First-principles data

According to DFT-r2SCAN, a neutral vacant magnesium site (next to 4 Mg and 12 Ni) in Mg-Ni-Sn compound Mg3Ni8Sn (space group Cm) (36 atoms per supercell) has an average outward relaxation of the first-neighbor shell around the defect of -0.031 Å and a largest host-atom relaxation distance of 0.303 Å.
At the DFT (LDA) level, a neutral vacant palladium site (5-fold site) in Ba-Ca-Pd-Bi compound Ba2CaPd3Bi4 (space group P-4m2) (30 atoms per supercell) shows a density of states N(E) averaged over approximately EF ± 0.4 eV of 0.511 states/eV per atom.
At the DFT-PBEsol level, scandium indium telluride (ScIn2Te4) (space group Imma) shows an atomic volume of 32.5 Å3/atom.
At the HSE12s level, Fr2SnI4 (space group I4/mmm) shows a theoretical band gap of 1.33 eV.
At the DFT-HSE06 level, La substituting for Ba in BaAgSi (space group P213) (1 in 8) shows a density of states N(E) averaged over approximately EF ± 0.4 eV of 0.382 states/eV per atom.
At the DFT-r2SCAN level, P substituting for S in Li2PbSnS2Se2 (space group C2) (1 in 8) shows a net spin magnetization integrated over the cell of 1 μ_B and a largest atomic spin magnetic moment of 0.424 μ_B.
According to HSE12s, a (0001) slab of copper germanide (Cu3Ge) (space group P63/mmc) (thickness t = 12.5 Å) has a theoretical band gap of 0.00 eV.
According to DFT-PBEsol, a (10-11) slab of Co-Ni compound Co3Ni2 (space group R-3m) (thickness t = 4.2 Å) has a net magnetization of 1.33 μB per atom.
At the DFT (LDA) level, the (111) surface of USn3 (space group Pm-3m) (7.9 Å film) (remark: not the ground state; doubtful: it includes the strain energy of another functional's geometry) shows an E_surf of 0.98 J m-2.
According to r²SCAN+SOC, a (10-10) slab of V-Ni-Ga compound VNiGa (space group P63/mmc) (thickness t = 10.7 Å) (remark: doubtful: it includes the strain energy of another functional's geometry) has an E_surf of 2.13 J m-2.
According to DFT-r2SCAN, a (101) slab of Ti-W compound TiW2 (space group I4/mmm) (thickness t = 11.9 Å) has an E_surf of 3.16 J m-2.
At the DFT-HSE06 level, a (110) slab of Rh-Co-Al compound RhCo2Al3 (space group P4/mmm) (thickness t = 6.1 Å) shows a theoretical band gap of 0.00 eV.
According to DFT-r2SCAN, a lead-on-sodium substitution in cesium sodium hydride (CsNa2H3) (space group Immm) (1-in-18 replacement) has a substitution energy of 2.29 eV.
According to mBEEF, a phosphorus-on-carbon substitution in tantalum aluminum carbide (Ta3Al2C) (space group P4132) (1-in-4 replacement) (remark: doubtful) has a substitution energy of 0.77 eV.
At the SCAN+rVV10 level, a neutral indium-on-magnesium antisite defect in Mg-Rh-In compound Mg3Rh3In (space group R-3m) (28 atoms per supercell) shows a density of states N(E) averaged over approximately EF ± 0.4 eV of 0.267 states/eV per atom.
At the SevenNet-0 (machine-learned potential) level, silver tin antimonide (AgSnSb) (space group F-43m) shows an atomic volume of 26.8 Å3/atom.